DFT results

1. IrO2 in P42/mnm, yttrium impurity atoms dissolved, chemical potentials bounded by the elemental phases or spontaneous vacancy formation, competing compounds not considered: PBEsol on r²SCAN geometries (remark: the same calculation in r2SCAN missed its lab check; this route is in doubt) activation energy for Ir-vacancy-mediated diffusion at equilibrium under Ir-rich conditions, referenced to the most stable site 7.23 eV, Q (V_Ir mechanism, equilibrium, O-rich, from the most stable site) 4.58 eV
2. the reaction NiCp(NO)* → Ni(NO)* + (Cp)* on Si-terminated NiSi2(111) precovered with 2.6 N(CH3)2 per nm², 1.15 nm² cell: harmonic transition-state theory on rev-vdW-DF2 (remark: this method missed its lab check on clean surfaces' barriers; may be too fast, as any rise to the separated fragments isn't counted) log10 of the rate constant of the forward reaction in s⁻¹ at 200 °C 9.3, log10 of the rate constant of the forward reaction in s⁻¹ at 300 °C 9.9, log10 of the rate constant of the forward reaction in s⁻¹ at 400 °C 10.4, log10 of the probability of reaction per impinging gas molecule at 300 °C, provided the layer does not block it 0.0
3. monoclinic ZrO2, magnesium–yttrium complex (MgZr–YZr), charge 0, spin 1/2, about C1 symmetry, nucleus: O with 3 Zr at 2.07 to 2.14 Å, 2.6 Å from the atom with the most spin: r²SCAN on HSE06 geometries (remark: in a test radical the isotropic part was over 25% off the all-electron value) a_iso(¹⁷O) -9.63 MHz, anisotropic ¹⁷O hyperfine coupling constant b (A∥ = a + 2b) -8.71 MHz
4. amorphous indium gallium oxide with an atomic In:Ga ratio of 1:2, Ga atom (neighbours O at 1.81, 1.84, 1.86 and 1.90 Å; nearest metal In at 2.93 Å; 1.99 Å from the defect) at an O vacancy (charge +2; the missing O was bonded to 1 In and 2 Ga; nearest metals Ga at 1.7 Å, Ga at 2.0 Å, In at 2.5 Å, Ga at 3.0 Å and Ga at 3.0 Å): r2SCAN (remark: not checked against measurements; a learned potential made the glass; without the cell's charged background, about 0.2 eV higher per unit of positive charge; with the core hole its sign may differ) initial-state Ga 1s binding energy relative to the average for gallium in the defect-free film 0.10 eV, Ga 1s binding energy shift in the initial-state approximation, relative to the same atom without the defect 0.45 eV
5. H interstitial in the interfacial region of Al2O3 on In-terminated (001) InAs, 4.5 Å into the amorphous Al2O3 from interface 2, the lower cation-terminated (001) face of InAs against Al2O3, bonded to 1 O at charge +1, bonded to 2 Al at charge -1: HSE06 (remark: one site in one model) total spin magnetic moment (q = +1) 0.00 μB, d(H–O), shortest bond of the H atom, q = +1 0.959 angstrom, intrinsic atomic orbital (IAO) partial charge of H in charge state +1 0.39 e
6. diffusion of the pair of substitutional Cu and a vacancy on Ta sites along the (10-13) twin boundary in WC-type TaN: RPBE (remark: not checked against measurements; not relaxed in its magnetic state) defect segregation energy with respect to bulk TaN (negative = bound) -2.69 eV
7. LaF3(0001), ligand transfer F* + HCOOH → HCOO* + HF, which hands HCOO to a top La atom (originally bonded to 9 F), 1.33 nm² cell: r²SCAN+rVV10 (remark: not checked against measurements) adsorption energy before reaction (negative if bound) -1.02 eV, energy change of reaction, separated reactants to products after desorption 0.00 eV, reaction energy with products still adsorbed, relative to the separated reactants -0.96 eV, product desorption energy 0.96 eV
8. amorphous indium gallium oxide with an atomic In:Ga ratio of 3:1, In atom (bonded to 6 O at 2.12 to 2.19 Å), defect-free quenched configuration #6: HSE06 on r²SCAN geometries (remark: such values missed their lab check, which had only other elements; a learned potential made the glass) ¹¹⁵In NQCC (C_Q) 106 MHz
9. CdTe (F-43m) with I on 3.12% of the Te sites (4.5×10²⁰ cm⁻³), periodic array of neutral dopants, at the undoped r2SCAN+rVV10 lattice, no spin-orbit coupling: TASK on r²SCAN geometries (remark: not checked against measurements) EV(doped) − EV(undoped) with the host cores aligned -0.055 eV, unfolded spectral weight of the valence band maximum 97 %, percentage contribution of iodine to the valence band maximum (VBM) 0.7 %, ΔE_CBM (doped minus undoped, host cores aligned) -0.065 eV, Bloch spectral weight of the CB edge 100 %, fraction of the conduction band edge state on iodine 0.8 %
10. β-Si3N4(0001) surface with 6.0 NH2 groups and 6.0 NH groups per nm², etch step (*N)2(*NH)Si(CH3) + HCl(g) → (*N)2(*NH)SiCl + CH4(g) (HCl replacing CH3), 1.50 nm² surface cell: transition-state theory on r²SCAN+rVV10 (remark: this method missed its lab check on barriers; a higher saddle may lie on the way; the saddle may be that of another motion) log₁₀ of the barrier-crossing rate (s⁻¹ per free site) from the gas phase at 250 °C and 1 Torr -6.2, log₁₀ of the barrier-crossing rate (s⁻¹ per free site) from the gas phase at 600 °C and 1 Torr -2.1
11. gas-phase dissociation Mg(OH)(hfac)⁺ → Mg(OH) + hfac⁺ (rearranged), hfac: hexafluoroacetylacetonato: ωB97M-V//ωB97X-D3(BJ) (remark: not checked against measurements) dissociation energy at 0 K 5.57 eV
12. MoN in Pnma, tin substitutional on molybdenum (SnMo): PBEsol on r²SCAN geometries (remark: not checked against measurements; the perfect host can distort, which makes this less sure) Sn impurity formation energy, referenced to bulk Sn and bulk Mo 4.25 eV
13. wurtzite AlN in P63mc, Y on Al's site next to interstitial H, charge 0, spin 1/2, about Cs symmetry, nucleus: N with 4 Al at 1.88 to 1.91 Å, 2.27 Å from the atom with the most spin: DD-PBE0 on HSE06 geometries (remark: this charge is never the stable one) isotropic part of the nitrogen-14 hyperfine tensor 10.5 MHz, dipolar hyperfine coupling T of ¹⁴N (A∥ = A_iso + 2T) 3.88 MHz, e²Qq/h (¹⁴N) -0.09 MHz, net spin within the atom's Voronoi cell 0.070 electrons
14. amorphous multicomponent oxide with In, Ga and Zn cations in a mole ratio of 4:1:1, In atom (bonded to 5 O; to 4 O without the defect; 2.72 Å from the defect) at interstitial H (charge -1; as a hydroxyl; nearest metals In at 2.6 Å, In at 2.7 Å, In at 2.7 Å, In at 2.7 Å and In at 2.7 Å): LAK on r²SCAN geometries (remark: such values missed their lab check, which had only other elements; a learned potential made the glass; the structure isn't a minimum in HSE06; it may ionize in a larger cell; metals trap two of the electrons, and in HSE06 such forms are almost never as stable as charge +1) ¹¹⁵In NQCC (C_Q) -237 MHz
15. reaction Ir(C2H4)(Cp)* → Ir(Cp)* + C2H4* on Ir(100): harmonic transition-state theory on optB88-vdW//rev-vdW-DF2 (remark: the same calculation in rev-vdW-DF2 missed its lab check on barriers; close to its periodic image, so may depend on the cell's size) log10(k_rev/s⁻¹) at 300 °C, per site at unit coverages -0.6
16. amorphous indium zinc oxide with an atomic In:Zn ratio of 5:1, O atom (bonded to 3 In and 1 Zn; to 2 In and 1 Zn without the defect; 3.47 Å from the defect) at an O vacancy (charge 0; the missing O was bonded to 3 In; nearest metals In at 1.5 Å, In at 1.9 Å, In at 2.7 Å, In at 2.8 Å and Zn at 2.9 Å): LAK on r²SCAN geometries (remark: such values missed their lab check; a learned potential made the glass) ¹⁷O quadrupole coupling C_Q (eQV_zz/h) 2.55 MHz
17. reaction Ru(acac)2(CO)2(g) + 1/2 Si2H6(g) → Ru(s) + SiH3OC(CH3)(CHC(CH3)(O))(g) + 7/2 CHCOH(g) + 1/4 O2(g), acac: acetylacetonate: r²SCAN+rVV10//rev-vdW-DF2 (remark: this method missed its lab check, putting depositions too far uphill) electronic reaction energy ΔEr 11.77 eV, Gibbs free energy of reaction at 200 °C and 1 bar partial pressure of each gas 8.66 eV, Gibbs free energy of reaction at 300 °C and 1 bar partial pressure of each gas 8.07 eV, Gibbs free energy of reaction at 400 °C and 1 bar partial pressure of each gas 7.49 eV
18. SiO2(101) surface (α-cristobalite) bearing 4.9 OH/nm² as single silanols, reaction O-SbCl2* + H → O-SbCl* + HCl (ligand's removal by a hydrogen atom; following O-H* + SbCl3 → O-SbCl2* + HCl; the grafted Sb is bonded to one O of the surface), 1.63 nm² surface cell: r²SCAN+rVV10 zero-point vibrational contribution to the activation energy out of the adsorbed precursor state 0.01 eV, ZPE correction to the transition state energy, referenced to the separated reactants 0.04 eV, zero-point vibrational contribution to ΔE_ads in the pre-reaction state 0.03 eV, ΔE_ZPE of the overall reaction, from separated reactants to separated products 0.15 eV
19. W2N in I41/amd, Ag migration by the interstitial mechanism: r2SCAN QB(Ag, TS) from Bader charge analysis -0.28 e, Ag magnetic moment at the saddle point 0 μB, transition-state relaxation volume 27.1 Å^3, minimum Ag-W distance at the transition state 2.32 angstrom, minimum Ag-N distance at the transition state 2.44 angstrom
20. ZrSiO4 in I41/amd, yttrium–vacancy complex (YZr–VO), charge 0, spin 1/2, about Cs symmetry, nucleus: Si with 3 O at 1.61 to 1.62 Å, with the most spin: DD-PBE0 on HSE06 geometries (remark: this charge is never the stable one) net spin within the atom's Voronoi cell 0.549 electrons
21. amorphous multicomponent oxide with In, Ga and Zn cations in a mole ratio of 3:1:1, In atom (bonded to 6 O; 3.05 Å from the defect) at an O vacancy holding one H (charge -1; as H on metal; the missing O was bonded to 3 In and 1 Ga; nearest metals Ga at 1.6 Å, In at 1.8 Å, In at 2.3 Å, In at 2.7 Å and In at 3.4 Å): LAK on r²SCAN geometries (remark: such values missed their lab check, which had only other elements; a learned potential made the glass; metals trap two of the electrons, and in HSE06 such forms are almost never as stable as charge +1) ¹¹⁵In NQCC (C_Q) -344 MHz
22. decomposition of SiH3CH3* to CH3* + SiH3* on C54-structured TiSi2(111) with Si termination and a precoverage of 3.7 N(CH3)2/nm², surface cell area 1.36 nm²: harmonic transition-state theory on optB88-vdW//rev-vdW-DF2 (remark: the same calculation in rev-vdW-DF2 missed its lab check on clean surfaces' barriers; the layer rearranges into a higher form than its reference, and a lower one may exist) log10 of the rate constant of the forward reaction in s⁻¹ at 200 °C -10.4, log10 of the rate constant of the forward reaction in s⁻¹ at 300 °C -6.8, log10 of the rate constant of the forward reaction in s⁻¹ at 400 °C -4.3, log10(k_rev/s⁻¹) at 300 °C, per site at unit coverages -0.7, log10 of the probability of reaction per impinging gas molecule at 300 °C, provided the layer does not block it -18.5
23. TiN in Fm-3m, cleavage along a (100) plane doped with W at Ti sites, 2.79 W/nm² (1 per 4 in-plane primitive cells), charge-neutral cell, cleavage between planes 2.12 Å apart, Ti and N outermost on both faces, W on the relaxed post-cleavage surface: r2SCAN QTAIM atomic charge q(W) 1.71 e, minimum W-N distance 1.985 angstrom, signed perpendicular distance Δz of W above the outermost atom of the host -0.29 angstrom
24. an N vacancy with added S near the interface of Al2O3 on GaN(0001), 1.5 Å into the GaN from interface 1, the Ga face, (0001), of GaN against Al2O3: HSE06 (remark: one site in one model) total spin magnetic moment (q = +1) 0.00 μB, d(S–Ga), shortest bond of the S atom, q = +1 2.234 angstrom, intrinsic atomic orbital (IAO) partial charge of S in charge state +1 -0.13 e
25. Ta in Im-3m, dissolved K: RPBE on r²SCAN geometries (remark: the same calculation in r2SCAN missed its lab check on differences between solutes; may not be converged with the cell's size; this route is in doubt) equilibrium activation enthalpy of vacancy-assisted diffusion, with its most stable site as the zero of energy 2.71 eV
26. substitutional Mo at the Σ5(310)[001] symmetric tilt grain boundary in fcc Cu, one Mo per 0.20 nm² of grain boundary, 0 K tensile test along the boundary normal without Poisson contraction, 40-site bicrystal, smallest width 3.6 Å, boundary separation 12 Å, strain referenced to the pristine bicrystal length, tensile positive: r2SCAN (remark: not fully relaxed) tensile stress at 21.75% strain 13.9 GPa, tensile stress at 22.5% strain 13.4 GPa, tensile stress at 24% strain 14.7 GPa
27. GaN (P63mc) with Al on 1.39% of the Ga sites (6.1×10²⁰ cm⁻³), periodic array of neutral dopants, at the undoped r2SCAN lattice: r2SCAN (remark: not checked against measurements) average linear lattice strain if the cell were allowed to relax -0.043 %, c-axis lattice strain upon cell relaxation -0.049 %, basal-plane strain upon cell relaxation -0.040 %, lattice strain Δa/a0 normalised by the number of dopant atoms per unit volume -0.70 Å^3, theoretical energy gap change attributable purely to doping-induced lattice strain 0.009 eV
28. polar orthorhombic Hf0.5Zr0.5O2 (space group Pca2_1) with 6.25% of the cations replaced by Al and 6.25% by Ta, (001) thin film under 0% epitaxial strain, equal biaxial, one Hf14Zr14Al2Ta2O64 SQS supercell, single-domain, Cartesian 1 along the longest lattice vector of the polar cell, 3 along +P with fluorite as the zero of polarization: LDA (remark: not checked against measurements) e33 piezoelectric coefficient -1.67 C/m², e31 piezoelectric coefficient -1.72 C/m², e32 piezoelectric coefficient -1.64 C/m², e15 piezoelectric coefficient -0.27 C/m², e24 piezoelectric coefficient 0.77 C/m²
29. second transition state in the aqueous oxidation of the Si-Si bond of SiF3-SiH2SiH3 (a cluster model of silicon) by peracetic acid, 3 further explicit waters, etchant at 1 mol/L, multistep oxidation; at this point: 2 Si-O bonds form, Si-Si breaks and O-O breaks: B3LYP-D4/C-PCM distance between the central Si and the leaving Si 2.422 angstrom, magnitude of the imaginary wavenumber 428 1/cm, silicon–oxygen separation along the forming bond 2.833 angstrom, angle of the bond being formed to the leaving-group bond 106 deg
30. Ta2AlC in P63/mmc, vacancy-mediated migration of scandium, starting from Sc_Al + V_Al, lowest-energy pair with Sc moved to the Ta site: PBEsol on r²SCAN geometries (remark: not checked against measurements; the host rearranges differently round the pair and the lone vacancy) solute–vacancy binding energy (positive = attractive) -0.02 eV
31. Si/Ti-terminated Ti5Si3(0001) with adsorbed cyclo-CH(SiCl2)CHCHCHCH: rev-vdW-DF2 (remark: the program warned about an electronic state; some starts fell apart, so it may be short-lived) shortest Cl-Ti distance (adsorbate Cl, surface Ti) 2.39 angstrom, shortest Si-Ti distance (adsorbate Si, surface Ti) 2.42 angstrom, shortest adsorbate-surface Si-Si bond length 2.72 angstrom, shortest C-Si distance (adsorbate C, surface Si) 2.15 angstrom, shortest C-Ti distance (adsorbate C, surface Ti) 2.31 angstrom, longest Cl–Si bond in the adsorbed species 2.56 angstrom
32. Si dangling bond (backed by three O) with added S near the interface of SiO2 on Si0.75Ge0.25(001) strained to Si, at a depth of 3.6 Å in amorphous SiO2 from interface 2: HISS (remark: one site in one model; the site was built around H, so may be tight; a lower structure may be missing; not checked against measurements) binding energy with respect to atomic S (positive = exothermic binding), q = 0 → 0 3.76 eV, binding energy with respect to atomic S (positive = exothermic binding), q = -1 → -1 5.46 eV, binding energy of S in the p-type limit (EF at the Si0.75Ge0.25 VBM, free-atom reference, positive if bound) 3.75 eV, energy released on binding a free S atom with the Fermi level in the middle of the Si0.75Ge0.25 band gap 4.05 eV, S binding energy relative to the gas-phase atom (positive when bound, electron chemical potential at the Si0.75Ge0.25 CBM) 4.64 eV